With r2SCAN meta-GGA, we obtain for SrOs<sub>2</sub>P<sub>2</sub> in #139 a C<sub>11</sub> of 260 GPa, a C<sub>12</sub> of 112 GPa, a C<sub>13</sub> of 59.8 GPa, a C<sub>33</sub> of 93.8 GPa, a C<sub>44</sub> of 27.7 GPa and a C<sub>66</sub> of 128 GPa.
With r2SCAN meta-GGA, we obtain for Li<sub>6</sub>BrCl<sub>5</sub> in #12 a CBM effective mass of 0.47 m0.
With r2SCAN+rVV10, we obtain for Y<sub>5</sub>SnSe<sub>5</sub> in #12 a modulus of elasticity in shear of 40.7 GPa, a modulus of elasticity of 100 GPa, a Poisson's ratio of 0.23, a calculated density of 5.36 g/cm³, a K of 62.2 GPa and a universal anisotropy index (5G_V/G<sub>R</sub> + K<sub>V</sub>/K<sub>R</sub> − 6) of 0.92.
Calculations on CuV2F12 in P-1 with r2SCAN+rVV10 yield a m<sub>e</sub>* (23° from [110]) of 6.9 m0 and a m<sub>e</sub>* (6° from [1−1−1]) of 16 m0.
With r2SCAN meta-GGA, we obtain for MgHf<sub>4</sub>Zr<sub>5</sub> in #123 a minimum Hf–Zr interatomic distance of 3.13 Å, a shortest Hf–Hf distance of 3.17 Å, a shortest Mg–Mg distance of 3.17 Å and a shortest Zr–Zr distance of 3.17 Å.
With r2SCAN + SOC, we obtain for C7H14N4OS in P-1 a valence-band spin splitting Δ<sub>v</sub> of 0.00 meV, a k-linear spin-splitting coefficient of the valence band of 0.00 eV Å, a spin-orbit-induced spin splitting in the conduction band of 0.00 meV and a linear spin-splitting coefficient of the conduction band of 0.00 eV Å.
With r2SCAN meta-GGA, we obtain for VMnIrGa in I-4m2 a worst-axis ρ<sub>0λ</sub> of 15.6 ×10⁻¹⁶ Ω m² and a current spin polarization of -29 %.
With r2SCAN+rVV10, we obtain for Cs<sub>3</sub>Rb<sub>2</sub>Br<sub>5</sub> in #12 a ΔH<sub>f</sub> of -2.0 eV per atom.
Calculations on RhIrSi in #216 with r2SCAN meta-GGA yield a modulus of elasticity in shear of 59.2 GPa, a modulus of elasticity of 165 GPa, a Poisson's ratio of 0.39, a calculated density of 12.3 g/cm³, a K of 250 GPa and a universal anisotropy index (5G_V/G<sub>R</sub> + K<sub>V</sub>/K<sub>R</sub> − 6) of 4.3.
With r2SCAN meta-GGA, we obtain for Sc<sub>3</sub>PtGa<sub>2</sub>Al<sub>3</sub> in #189 an occupation n_4p per Ga atom of 2.7, a Ga 4p-band center vs. E<sub>F</sub> (occupied states) of -2.66 eV, an occupation n_3p per Al atom of 2.3 and an Al 3p-band center vs. E<sub>F</sub> (occupied states) of -3.69 eV.
With r2SCAN+rVV10, we obtain for C36H42Cr in C2 a CBM effective mass of 9.70 m0.
With r2SCAN meta-GGA, we obtain for Ba<sub>2</sub>LaMg in #99 a CIE L* of 80, a CIELAB red-green coordinate a* of -2, a CIELAB b* of 3 and a chroma in the CIE L*a*b* colour space of 3.
With r2SCAN + SOC, we obtain for Rb<sub>3</sub>TlBr<sub>4</sub> in #139 a valence-band spin splitting Δ<sub>v</sub> of 0.00 meV, a k-linear spin-splitting coefficient of the valence band of 0.00 eV Å, a spin-orbit-induced spin splitting in the conduction band of 0.00 meV and a linear spin-splitting coefficient of the conduction band of 0.00 eV Å.
With HSE06 hybrid DFT, we obtain for CaLaCuSe<sub>2</sub>S in #63 a calculated min. direct gap of 2.20 eV and a calculated band gap with SOC of 1.84 eV.
Calculations on Sr<sub>2</sub>MgP<sub>2</sub> in #72 with r2SCAN+rVV10 yield a mean Sr Bader volume of 20.7 Å3, a mean Mg Bader volume of 6.2 Å3 and a mean P Bader volume of 42.0 Å3.
Calculations on Sc<sub>2</sub>ZrCu<sub>3</sub>Al<sub>3</sub> in #38 with r2SCAN meta-GGA yield a ΔH<sub>f</sub> of -0.5 eV per atom.
Calculations on Y<sub>3</sub>Cu in #62 with r2SCAN meta-GGA yield a magnetic moment of 0.2 μ_B/atom.
Calculations on Ag<sub>2</sub>S in #63 with r2SCAN shifted to the HSE06 gap yield a calculated E<sub>onset</sub> − E<sub>g</sub> of 0.17 eV, a lowest photon energy with direct absorption coefficient α<sub>dir</sub> ≥ 10 μm⁻¹ of 2.81 eV, a linear absorption coefficient (direct transitions, 589 nm) of 0.00 per μm and an ideal solar cell efficiency for a 0.5 μm thick absorber with direct absorption only of 14.3 %.
With r2SCAN+rVV10 shifted to the HSE06 gap, we obtain for ScH<sub>2</sub>Br in #166 an index of refraction at 589 nm for light polarized perpendicular to the c-axis of 2.39 and a refractive index for 589 nm light polarised parallel to the c-axis of 2.50.
Calculations on NaAg(BF4)2 in R-3 with r2SCAN meta-GGA yield an electron effective mass for density of states calculations of 0.81 m0, an effective conduction band density of states (300 K) of 1.8e+19 per cm³, an energy separation to the next conduction band of 4.23 eV and a splitting of the top two valence bands of 0.00 eV.
With HSE06 hybrid DFT, we obtain for Rb<sub>2</sub>HoBiSe<sub>4</sub> in #10 (remark: 4f levels left out) a calculated band gap of 2.4 eV.
Calculations on Ti<sub>4</sub>FeZn in #123 with r2SCAN meta-GGA yield a compression modulus of 138 GPa.
Calculations on La<sub>2</sub>SnO<sub>5</sub> in #55 with HSE06 hybrid DFT yield a calculated band gap of 3.8 eV.
With r2SCAN meta-GGA, we obtain for Mn<sub>4</sub>Pd<sub>3</sub>Au<sub>8</sub> in #123 a ΔH<sub>f</sub> of -0.3 eV per atom.
Calculations on MnGaGe in P4/nmm with r2SCAN meta-GGA yield a free-carrier plasma frequency of 4.58 eV, a root-mean-square Fermi velocity of 5.50 ×10⁵ m/s, a ρλ of 14.0 ×10⁻¹⁶ Ω m², a minimum plasma energy ħω_p of 4.45 eV, a largest principal value of ω<sub>p</sub> of 4.64 eV and a product of resistivity and electron mean free path along the most favourable axis of 13.5 ×10⁻¹⁶ Ω m².
With r2SCAN meta-GGA, we obtain for Li<sub>3</sub>InAs<sub>2</sub> in #72 a CBM effective mass of 0.33 m0.
Calculations on 193Ir Mössbauer spectroscopy of Mg<sub>2</sub>Ir<sub>3</sub>PdSn<sub>4</sub> in #115 with r2SCAN meta-GGA yield a mean IS (vs. metallic Ir) of -0.14 mm/s.
Calculations on ZrRhAu<sub>2</sub> in #119 with r2SCAN meta-GGA yield an interband ε<sub>2</sub> at 3 eV of 19 and an interband ε<sub>2</sub> at 5 eV of 9.8.
With r2SCAN meta-GGA, we obtain for Ag<sub>2</sub>In<sub>8</sub>Sn in #2 a D(E<sub>F</sub>) of 0.42 per eV per atom.
Calculations on ScZnAlSn in #47 with r2SCAN meta-GGA yield a scandium 3d density of states at the Fermi energy per eV per scandium atom of 0.65, a zinc 3d density of states at the Fermi energy per eV per zinc atom of 0.010, an aluminum 3p density of states at the Fermi energy per eV per aluminum atom of 0.23, a tin 5s density of states at the Fermi energy per eV per tin atom of 0.064 and a tin 5p density of states at the Fermi energy per eV per tin atom of 0.21.
Calculations on Nb<sub>4</sub>GaC<sub>2</sub> in #63 with r2SCAN meta-GGA yield an occupation n_4d per Nb atom of 4.1, a Nb 4d-band center vs. E<sub>F</sub> (occupied states) of -3.07 eV, an occupation n_4s per Ga atom of 1.1, a Ga 4s-band center vs. E<sub>F</sub> (occupied states) of -7.32 eV, an occupation n_4p per Ga atom of 2.3 and a Ga 4p-band center vs. E<sub>F</sub> (occupied states) of -2.93 eV.
With r2SCAN meta-GGA, we obtain for ScTiMo2C3 in Cm a ⟨q<sub>Bader</sub>⟩(Sc) of 1.64 e, a ⟨q<sub>Bader</sub>⟩(Ti) of 1.64 e, a ⟨q<sub>Bader</sub>⟩(Mo) of 0.93 e and a ⟨q<sub>Bader</sub>⟩(C) of -1.71 e.